{"compound": "non-crystalline In-Ga oxide of metal composition In:Ga = 1:5", "system": "Ga atom (bonded to 5 O; to 4 O without the defect; 3.50 Å from the defect) at interstitial H (charge -1; as H on metal; nearest metals Ga at 1.5 Å, In at 2.2 Å, Ga at 2.7 Å, Ga at 3.1 Å and Ga at 3.2 Å)", "method": "r²SCAN", "remark": "such values missed their lab check; a learned potential made the glass; usually not the lowest form at this charge", "quadrupole coupling C_Q of ⁷¹Ga [MHz]": 18.0, "field-gradient asymmetry η": 0.80}
{"compound": "amorphous mixed oxide of indium, gallium and zinc in the atomic proportions 2:3:1", "system": "Ga atom (bonded to 5 O; 3.05 Å from the defect) at an O vacancy (charge +2; the missing O was bonded to 1 In and 2 Ga; nearest metals Ga at 2.3 Å, Ga at 2.4 Å, In at 2.6 Å, Zn at 2.8 Å and Ga at 3.1 Å)", "method": "r²SCAN", "remark": "such values missed their lab check; a learned potential made the glass; includes a lasting rearrangement of the glass", "quadrupole coupling C_Q of ⁷¹Ga [MHz]": 15.2, "field-gradient asymmetry η": 0.30}
{"compound": "amorphous mixed oxide of indium, gallium and zinc in the atomic proportions 1:4:1", "system": "Ga atom (bonded to 4 O at 1.80 to 1.92 Å), defect-free, quenched sample 4", "method": "LAK on r2SCAN geometries", "remark": "such values missed their lab check; a learned potential made the glass", "quadrupole coupling C_Q of ⁷¹Ga [MHz]": -19.3}
{"compound": "amorphous Ga-Zn oxide (Ga:Zn = 5:1)", "system": "Ga atom (bonded to 4 O; 2.59 Å from the defect) at an O vacancy (charge +2; the missing O was bonded to 3 Ga; nearest metals Ga at 1.8 Å, Ga at 2.4 Å, Ga at 2.6 Å, Ga at 2.9 Å and Ga at 3.3 Å)", "method": "LAK on r2SCAN geometries", "remark": "such values missed their lab check; a learned potential made the glass; includes a lasting rearrangement of the glass", "quadrupole coupling C_Q of ⁷¹Ga [MHz]": 34.0}